| Formula | Space group | Case | Theory | Remark | Solution energy referenced to the solute chemical potential at saturation [eV] | Volume change [Å³ per solute atom] |
|---|---|---|---|---|---|---|
| SnNi2Mg | Fm-3m | copper dissolved at low concentration | r2SCAN | it replaces Mg | 0.25 | -5.1 |
| PtMg2 | I4/mcm | indium dissolved at low concentration | r2SCAN | it replaces Mg | 0.19 | 0.4 |